Crystal; Symmetry; Functional; Remark; Formation energy referenced to the R3m phases of MgZn₄SeTe₄ and MgZn₄SeS₄ [meV per atom]
ordered Mg₀.₂Zn₀.₈Se₀.₂Te₀.₃S₀.₅; Pm, #6; HSE; doubtful: it includes the strain energy of another functional's geometry; 10.19